Calculated properties

| formula | symmetry | case | theory | remark | result |
|---|---|---|---|---|---|
| Cs2BaCd2O4 | C2/m | (010) surface, 5.9 Å film | PBEsol | - | conduction band minimum below the vacuum level 1.93 eV |
| Ba3SnO | Imma | neutral O vacancy, 30-atom cell | PBEsol | doubtful: the moment doesn't fit the electron count, so bands are partly filled on this k-mesh | computed energy separation between the highest filled and lowest empty states 0.000 eV |